DFT results

Within DFT (PBE), a neutral Nb vacancy in NbN (Amm2) (under -0.75% of biaxial strain in the (11-20) plane, 32-atom cell) is found to have an average outward displacement of the defect's nearest neighbors of 0.110 Å and a maximum host-atom displacement of 0.147 Å. Within DFT-LDA, a sheet of tetragonal zinc(II) selenide (P4/nmm, No. 129) (1-layer slab) is found to have an EA of 3.95 eV. In the lab, ZnSe (cubic, F-43m) shows an electron affinity of 4.09 eV. Within HSE06@PBE, the (0001) facet of magnesium metagermanate ilmenite (t<sub>film</sub> = 4.6 Å) is found to have an IP of 6.41 eV. monoclinic ruthenium cobalt silicide RuCoSi<sub>2</sub> (P2<sub>1</sub>, No. 4) was studied in DFT (PBEsol), where its V/N equals 11.9 Å^3/atom.